- hexagonal Hf(10-11) deposited on monoclinic B₄C(010): r²SCAN+rVV10 (remark: this method failed a lab check: work of separation) work of separation 5.23 J/m²
- Fm-3m CoO(100) on Fm-3m NiO(100): r²SCAN+rVV10 with HSE06 band edges valence offset (film less substrate) 0.582 eV, conduction offset (film less substrate) -0.432 eV
- orthorhombic BiTi₈O₇(010) deposited on orthorhombic PbCl₂(001): r²SCAN+rVV10 shortest distance across 2.57 Å, interface dipole -0.518 eV
- tetragonal MnFe₅RhPt (P4mm): DFT-r2SCAN strain at the best match to InP(001) that keeps its symmetry 0.4 %, smallest cell that fits InP(001) within 2% 17 Å², strain at the best simple match to InP(001) that keeps its symmetry 0.4 %, strain at the best simple match to InP(001) 0.4 %
- Fd-3m NdPt2(110) on F-43m GaP(110): r²SCAN+rVV10 shortest distance across 2.33 Å, interface dipole -1.30 eV
- Sc6In2O (Fm-3m), (100) surface: DFT-r2SCAN surface energy 1.26 J/m2
- cubic SrF₂(111) deposited on rock-salt MgO(100): r²SCAN+rVV10 work of separation 0.467 J/m², shortest distance across 2.13 Å, interface dipole -0.203 eV
- Fm-3m Al(111) on Pnma BaBr2(001): r²SCAN+rVV10 with HSE06 band edges (remark: this method failed a lab check: a barrier's change between two metals on one substrate) electron barrier 2.18 eV, hole barrier 3.02 eV